DFT results

Within GGA-PBEsol, Ca at the Si position in 4H-SiC (polytype 4H, cubic (k) Si lattice site, charge state q = -2) (remark: from a small supercell, whose images affect the defect strongly) is found to have a shortest Ca–C distance around Ca (×3) of 2.20 Å, a stretching force constant between calcium and each of its 3 nearest carbon atoms of 10.0 eV/Å², a Ca–C distance (4th nearest C atom) of 2.24 Å and a Ca–C stretching force constant for the 4th nearest C atom of 8.6 eV/Å².